DFT results

At the r2SCAN+D3(BJ) level, Cd3 Cl2 Te2 (No. 199) shows a calculated minimum direct energy gap of 2.249 eV. According to r2SCAN, Ag1 Cu2 I4 (No. 111) (+1.2% biaxial strain in the (001) plane) has a lattice parameter along the a axis of 6.059 Å, a length of lattice vector c of 6.249 Å, a mass density of 5.376 g/cm3, a mean distance to the closest neighbouring atom of 2.627 Å, a minimum first-shell distance around Ag of 2.794 Å and a longest Ag bond length in the first coordination shell of 2.794 Å. At the PBEsol level, LiNbIrGa (F-43m) (remark: doubtful) shows a static ε$_r$ of 37. At the PET-OMat-S (machine-learned potential) level, As1 B5 N2 P2 (No. 160) (remark: without LO-TO splitting) shows a highest optical phonon frequency at Γ of 969 1/cm. According to vdW-DF-cx, Li1 Mg1 Rb1 Se2 (No. 119) has a ΔH$_f$ of -1.4 eV/atom. In the lab, ZnS (F-43m) shows a refractive index of 2.25 (zincblende, at 10600 nm). At the HSE06+BSE level, sphalerite (zinc monosulfide) shows a 589 nm refractive index with excitonic contributions included of 2.604. At the PBEsol level, Ag2 Ba1 S3 Se1 Si1 (No. 1) (remark: doubtful) shows a static ε$_r$ of 13. According to LAK, Pb1 Sn2 Te3 (No. 182) (remark: doubtful: the cell and its end members may not have kept one structure) has a mixing energy relative to PbTe and SnTe in the P63/mmc structure of 3.507 meV per atom. According to PBEsol, Ba6 Ca1 Sr2 Zn3 (No. 35) (remark: doubtful: it relaxed to a cell whose proportions differ from the given one's by over 8%) has a D(E) averaged from about 0.4 eV below to about 0.4 eV above E$_F$ of 1.174 states/eV per atom, a Hill-averaged shear modulus G$_H$ of 10.52 GPa, a Hill Young's modulus E$_H$ of 25.41 GPa, a max. Γ phonon freq. (computed cell) of 134.5 1/cm, a mixing energy relative to Ba$_2$SrZn and Ba$_2$CaZn in the P4mm structure of 1.418 meV per atom and a ν (Hill average) of 0.207. At the PBEsol level, As1 Ga3 In1 Sb3 (No. 8) shows a softest optical mode frequency at q = 0 (negative if unstable) of 36.59 1/cm. At the GW (G0W0@HSE06) level, BaSeO4 (I41/amd) (on the lattice of SrSeO4) shows a calculated minimum direct energy gap of 8.103 eV. At the HSEsol level, Ag1 Bi2 O6 Ru1 (No. 146) shows a magnetic moment per atom of 0.3 μB/atom. According to PBEsol, In1 Rh4 V4 Zn3 (No. 107) has a ΔH$_f$ of -0.3 eV/atom. At the r2SCAN level, C2 Hf1 Si1 Ta2 (No. 107) shows a D(E) averaged from about 0.2 eV below to about 0.2 eV above E$_F$ of 0.323 states/eV per atom. At the r2SCAN+D3(BJ) level, Ga3 In1 Se3 Te1 (No. 8) shows a directionally averaged hole effective mass (harmonic mean) of 0.294 m_e. According to HSEsol, Cd1 Hg1 Se2 (No. 123) has a D(E) averaged from about 0.2 eV below to about 0.2 eV above E$_F$ of 0.245 states/eV per atom and an average electron speed at the Fermi level of 5.791 10⁵ m/s. According to EV93, Cd2 Ga1 In3 O8 (No. 166) (remark: doubtful) has a directionally averaged hole effective mass (harmonic mean) of 1.721 m_e. According to LDA, Al3 In3 N1 P5 (No. 156) (+1.5% uniaxial strain along [1-100], other dimensions held) has an energy difference ΔE with respect to the unstrained lattice of 2.027 meV per atom and a uniaxial stress (+ tensile, − compressive) of 2.107 GPa. According to HSE06+D3(BJ), Ga2 In2 S3 Se1 (No. 8) (+1% biaxial strain in the (100) plane) (remark: without LO-TO splitting) has a highest optical phonon frequency at Γ of 345 1/cm. At the LDA level, Sc2AsPSe8 (C2) shows an atomic volume of 24 Å^3/atom. According to HSE06, Se5 Sn1 Zn4 (No. 44) (+1% biaxial strain in the (001) plane, other dimensions held) has a calculated minimum direct energy gap of 1.833 eV. According to HSE12s, erbium oxide fluoride (No. 129) has a calculated energy band gap of 4.7 eV. At the PET-OMat-S+D3(BJ) (machine-learned potential) level, Ag2 Ba1 Hf1 S3 Se1 (No. 1) shows an atomic volume of 25 Å^3/atom. At the HSE06 level, Au4 Ba1 La2 Sn4 Sr1 (No. 12) shows a calculated energy band gap of 0.0 eV.